First-principles data

the gas-phase reaction V(tBu)4 → V(tBu)3 + tBu was studied in r2SCAN-D4//PBE0-D3(BJ), where its bond dissociation energy at 298 K (as an enthalpy) equals 129.2 kJ/mol.